DFT results

| formula | symmetry | functional | net magnetization [Bohr magnetons per atom] |
|---|---|---|---|
| orthorhombic Na2LuCoF7 | Imma | r²SCAN | 0.00 |